MnCoNiGe (F-43m)
functional: r2SCAN
atomic volume: 12.1 Å³ per atom

LiMgP (R-3m)
functional: LAK
calculated density: 1.91 g cm⁻³

Sr2Mn2ZnAs2O2 (I4/mmm), double counting: following, kelvin: 600
functional: PBEsol+DMFT at 600 K
magnetic-ion contribution to the states at the poorer edge of that gap: 27 %

RhIrCu2Zn4 (P4/mmm)
functional: r2SCAN
calculated density: 10.92 g cm⁻³
energy above the convex hull of competing phases: -15 meV/atom
E_coh: 3.55 eV per atom
Fermi-level density of states: 0.27 per eV per atom

RhCdH (P4/mmm)
functional: r2SCAN
rigidity modulus: 51 GPa
Young's modulus E: 136 GPa

LiTaSiO5 (Cc)
functional: PBE
calculated direct gap E_g^dir: 3.96 eV

LuReOsSi2 (I-4m2)
functional: r2SCAN
magnetic moment per atom: 0.14 Bohr magnetons per atom

Cs3Sc4S8 (R-3m)
functional: r2SCAN
magnetic moment per atom: 0.00 Bohr magnetons per atom

CaLa3Bi3Te (P4/mmm)
functional: r2SCAN
calculated band gap: 0.00 eV

BaIn2Te4 (Cccm)
functional: r2SCAN
atomic volume: 39.0 Å³ per atom

Hg7Mn3F20 (R-3m)
functional: r2SCAN+U
formation energy from the elements: -2.01 eV per atom

Mo3Pt (P6_3/mmc)
functional: r2SCAN
formation energy from the elements: -0.05 eV per atom

LiCrAs (P4/nmm)
functional: r2SCAN
atomic volume: 17.6 Å³ per atom

CaCdGe (P-62m)
functional: r2SCAN+rVV10
formation energy from the elements: -0.59 eV per atom

K2Cu3F11 (Immm)
functional: r2SCAN
first-stage gravimetric F2 release capacity: 3.2 %

BaCaSi2N4 (P2_1)
functional: r2SCAN
formation energy from the elements: -1.34 eV per atom

CsPaO3 (P6_3/mmc)
functional: HSE06
calculated direct gap E_g^dir: 4.91 eV

Cs2RbMnCl5 (I4/mcm)
functional: PBE
calculated density: 2.97 g cm⁻³
energy above the convex hull of competing phases: 20 meV/atom
E_coh: 3.22 eV per atom

BaSb (C2/m)
functional: r2SCAN+rVV10, harmonic
frequency of the lowest-lying optic mode at the Brillouin-zone centre (r²SCAN, imaginary taken as negative): 52 cm^-1
r2SCAN wavenumber of the highest optical mode at Γ excluding the non-analytical term: 168 cm^-1
r2SCAN frequency of the softest cell-doubling mode (imaginary shown as negative): 26 cm^-1
most negative vibrational frequency with the r2SCAN meta-GGA (0 if all frequencies are real): 0 cm^-1
max. phonon freq. (r2SCAN): 168 cm^-1
average phonon frequency (r2SCAN): 85 cm^-1

Zr6AgAu (Pm-3)
functional: r2SCAN
rigidity modulus: 46 GPa
Young's modulus E: 121 GPa

KSbSe2 (C2/c)
functional: r2SCAN+rVV10
magnetic moment per atom: 0.00 Bohr magnetons per atom

Ni3Si5B (P3m1)
functional: PBE
atomic volume: 12.4 Å³ per atom

Sr6YCu3 (P-3m1)
functional: r2SCAN
atomic volume: 39.8 Å³ per atom

BaSi5PN9 (Cm)
functional: DD-r2SCANH with spin-orbit coupling
calculated band gap: 6.24 eV

NaPrSe2 (R-3m)
functional: r2SCAN+rVV10
atomic volume: 27.3 Å³ per atom

manganese dioxide (P2/m)
functional: r2SCAN+U
calculated density: 4.85 g cm⁻³
energy above the convex hull of competing phases: 17 meV/atom
expt.: MnO2 (pyrolusite, P42/mnm): density 5.026 g/cm³ (given as specific gravity)

Li3MnFe2F12 (I4_1md)
functional: r2SCAN+U
calculated density: 3.54 g cm⁻³
energy above the convex hull of competing phases: 11 meV/atom

hexagonal Laves phase LuOs2
functional: r2SCAN
rigidity modulus: 56 GPa
Young's modulus E: 157 GPa

CsRuSiO5 (P4/nmm)
functional: r2SCAN
formation energy from the elements: -1.88 eV per atom

HfRh2B2 (Cc)
functional: r2SCAN
bulk modulus B_0: 247 GPa

Ba2IrH5 (Cc)
functional: r2SCAN
electronic dielectric permittivity ε_el (r2SCAN meta-GGA): 6.72

Cs4PdAu4 (I4/mmm)
functional: PBE
calculated band gap: 0.00 eV